HgBiAs in Cm
functional: r2SCAN+rVV10
density: 9.63 g/cm³
energy above competing phases: 95 meV/atom
cohesive energy: 2.03 eV/atom
states at Fermi level: 0.28 per eV per atom

antiperovskite Mg3AsN
functional: DFT-r2SCAN
density: 3.62 g/cm³
energy above competing phases: -35 meV/atom
cohesive energy: 3.45 eV/atom

ZnAc2O2 in I4/mmm, #139
functional: DFT-r2SCAN
density: 7.45 g/cm³
energy above competing phases: 68 meV/atom
cohesive energy: 5.27 eV/atom
states at Fermi level: 0.43 per eV per atom

K2GeF6 in P63mc
functional: r2SCAN+rVV10
density: 3.50 g/cm³
energy above competing phases: 6 meV/atom
cohesive energy: 4.29 eV/atom
expt.: K2GeF6 (hexagonal): density 3.32 g/cm³

ikunolite (Bi4S3) in R-3m, #166
functional: r2SCAN+D4
density: 7.66 g/cm³
energy above competing phases: 41 meV/atom
states at Fermi level: 0.12 per eV per atom
expt.: density 7.97 g/cm³ (ikunolite)

BiSc4Te3 in R-3m
functional: DFT-r2SCAN
density: 6.18 g/cm³
energy above competing phases: 62 meV/atom
cohesive energy: 4.32 eV/atom
states at Fermi level: 0.63 per eV per atom

ZnLi2Se2 in P3m1, #156
functional: DFT-r2SCAN
density: 4.12 g/cm³
energy above competing phases: 37 meV/atom

Cr8Re in I4/mmm
functional: DFT-r2SCAN
density: 8.64 g/cm³
cohesive energy: 3.87 eV/atom
states at Fermi level: 0.24 per eV per atom